Simulation summary

r²SCAN predicts that an O atom (bonded to 2 In and 2 Zn at 1.97 to 2.24 Å) in amorphous In-Zn-O with In:Zn = 1:3 (quenched structure 5, no defects) (remark: such values missed their lab check; a learned potential made the glass) has a NQCC C_Q for ¹⁷O of 2.43 MHz and a quadrupolar asymmetry of 0.18. r²SCAN predicts that an O atom (bonded to 3 Ga at 1.85 to 1.95 Å) in amorphous indium gallium zinc oxide with an atomic ratio of In:Ga:Zn = 1:4:1 (quenched structure 7, no defects) (remark: such values missed their lab check; a learned potential made the glass) has a NQCC C_Q for ¹⁷O of 6.66 MHz and a quadrupolar asymmetry of 0.09.